First-principles data

DFT-PBEsol run on TiMoVO6 (P-31c) finished: volume = 10 Å³/atom
DFT-PBEsol run on Ni5PbGe (P4/mmm) finished: volume = 13 Å³/atom
DFT (LDA) run on CdGeBr4 (C2/m) finished: mean electron mass = 0.43 m_e
DFT (LDA) run on hexagonal Ge2Sb2Te5 (P-3m1), +3% shear strain between [1-100] and [0001] (remark: doubtful: the k-mesh, or the interpolation on it, may be too coarse) finished: density of states within about 0.2 eV of the Fermi level = 0.120 states/eV per atom
DFT-r2SCAN run on trigonal Ca₂CN₂H₂ (P3̄m1, No. 164) finished: theoretical smallest direct gap = 4.071 eV
HSE03 run on tetragonal ScPd₅Al₄ (P4/mmm, No. 123) finished: density of states within about 0.2 eV of the Fermi level = 0.356 states/eV per atom
DFT-r2SCAN run on orthorhombic CuC₂N₃ (Pnma, No. 62), 8 GPa finished: theoretical band gap = 2.2 eV
DFT-PBEsol run on tetragonal LaAu₂Cu₂ (I4/mmm, No. 139) (remark: without LO-TO splitting) finished: top optical phonon = 178 cm-1
PBE0 run on trigonal ordered Zn₀.₅Hg₀.₅Se₀.₅Te₀.₅ (P3m1, No. 156) finished: theoretical smallest direct gap = 0.766 eV
DFT-PBEsol run on orthorhombic RbKMg₂BiSb (Amm2, No. 38) finished: energy of formation = -0.5 eV/atom
DFT (LDA) run on trigonal NbCr₃CN₃ (P3m1, No. 156) finished: density of states within about 0.2 eV of the Fermi level = 0.455 states/eV per atom
DFT-r2SCAN run on cubic LaCoZn₃ (Pm3̄m, No. 221) finished: net moment = 0.2 μB/atom
PET-OMat-S (machine-learned potential) run on rhombohedral CsNa₂Au₃Sb₂ (R3̄m, No. 166) finished: shear modulus (Hill average) = 5.95 GPa, Young's modulus (Hill average) = 15.82 GPa, elastic constant C11 = 34.74 GPa, elastic constant C12 = 22.04 GPa, elastic constant C13 = 18.82 GPa, elastic constant C33 = 13.85 GPa
DFT-r2SCAN run on cubic CH₄ (I4̄3m, No. 217), 1.5 GPa finished: mean electron mass = 0.62 m_e
DFT-r2SCAN run on rhombohedral GdInS₂ (R3̄m, No. 166) finished: volume = 26 Å³/atom
DFT-r2SCAN run on orthorhombic Ca₂SnO₄ (Fddd, No. 70), using the Sr₂SnO₄ cell parameters finished: median energy of the optical transitions = 8.169 eV
DFT-r2SCAN run on cubic La₆C₂SnSb (Fm3̄m, No. 225) finished: volume = 28 Å³/atom
DFT-PBEsol run on Ba2WTiO6 (Fm-3m) finished: elastic Debye temperature = 517.1 K
MACE-MPA-0 (machine-learned potential) run on TlPtBiO6 (P312) finished: shear modulus (Hill average) = 37.39 GPa, Young's modulus (Hill average) = 97.80 GPa, elastic constant C11 = 166.5 GPa, elastic constant C12 = 78.89 GPa, elastic constant C13 = 52.98 GPa, elastic constant C33 = 98.85 GPa
DFT-r2SCAN run on Hf4TiMo (Amm2), at 2 GPa finished: lattice constant a = 3.319 Å, lattice constant b = 4.822 Å, lattice constant c = 14.98 Å, density = 11.88 g/cm³, mean distance to the nearest neighbour = 2.838 Å, shortest distance from Mo to its first shell of neighbours = 2.708 Å
optB86b-vdW run on orthorhombic CoPtNi₂Si₄ (Amm2, No. 38), Amm2 ordering, 60% unlike pairs finished: density of states within about 0.4 eV of the Fermi level = 0.394 states/eV per atom
PET-MAD-S 1.6+D3(BJ) (machine-learned potential) run on trigonal Sc₂H₂IBr₃ (P3m1, No. 156) finished: shear modulus (Hill average) = 22.20 GPa, Young's modulus (Hill average) = 54.95 GPa, elastic constant C11 = 120.9 GPa, elastic constant C12 = 32.47 GPa, elastic constant C13 = 6.39 GPa, elastic constant C33 = 38.71 GPa
DFT-r2SCAN run on rhombohedral TaTiAl₁₀ (R3̄, No. 148), -0.5% (112̄0) biaxial strain finished: density of states within about 0.4 eV of the Fermi level = 0.418 states/eV per atom, energy relative to the unstrained cell = 0.612 meV/atom, mean in-plane stress, positive in tension = -1.231 GPa
EAM (force field) run on Ta3Ni4 (I4/mmm), +0.8% biaxial strain in the (110) plane (remark: doubtful: it relaxed to a cell whose proportions differ from the given one's by over 8%) finished: energy relative to the unstrained cell = 1.445 meV/atom, mean in-plane stress, positive in tension = 2.100 GPa
DFT-r2SCAN run on trigonal CaBi₂O₆ (P3̄1m, No. 162), -1% (101̄0) biaxial strain finished: theoretical band gap = 1.5 eV
DFT-r2SCAN run on RbCdCO3F (P-6m2) (remark: doubtful) finished: hole mass (harmonic mean over directions) = 5.448 m_e
PET-OMat-S (machine-learned potential) run on orthorhombic Ti₂Mo₅Co (Pmmm, No. 47), +2% uniaxial strain parallel to [100] finished: volume = 15 Å³/atom
DFT-r2SCAN run on Y2Ni8SiGe (Immm), +1% biaxial strain in the (001) plane finished: volume = 14 Å³/atom
DFT-HSE06 run on PtMn (P4/mmm), +3% biaxial strain in the (100) plane, other dimensions held finished: largest spin moment on one atom = 4.358 μB; vs measured: unstrained PtMn (P4/mmm): ordered moment 4.3 μB (for Mn, neutron diffraction)
DFT (LDA) run on trigonal ordered Cd₀.₂₅Hg₀.₅Zn₀.₂₅S (P3m1, No. 156) finished: volume = 23 Å³/atom
DFT-r2SCAN run on WMoRuCo5 (C2) finished: volume = 12 Å³/atom
DFT-PBEsol run on trigonal B₆PAs₃Sb₂ (P3m1, No. 156) finished: bulk modulus = 129 GPa